{"compound": "WMoSi4(010)", "space_group": "Pmmn", "system": "15.7 Å film", "method": "PBE", "mean nearest-neighbour distance [Å]": 2.576, "film thickness (nucleus to nucleus) [Å]": 14.25, "separation of the closest pair of atoms [Å]": 2.527}
{"compound": "Li2CoTiO4", "space_group": "C2/m", "method": "r2SCAN", "largest on-site spin moment [μB]": 2.554}
{"compound": "Zr3Si3N8", "space_group": "R3", "system": "point defect Va(N)^{0} (next to 1 Si), 28-atom cell, from the pure elements", "method": "r2SCAN", "energy of formation [eV]": 3.5}
{"compound": "Ba6SiGeO10", "space_group": "I-42m", "method": "rigid-ion Morse (force field)", "speed of sound (shear waves, polycrystal) [km/s]": 2.477, "Debye characteristic temperature from elastic data [K]": 316.7}